Computed values

compound & symmetry & system & method & average nearest-neighbour interatomic distance [Å] & vertical distance between the film's topmost and bottommost nuclei [Å] & closest atom–atom distance [Å] \\
\hline
CrB-type SrSi(0 0 1) surface & - & slab thickness = 12.1 Å & GGA-PBE & 2.831 & 10.71 & 2.391 \\
AlGaAg2O4(11-20) surface & P-3m1 & slab thickness = 6.0 Å & GGA-PBE & 1.907 & 5.276 & 1.793 \\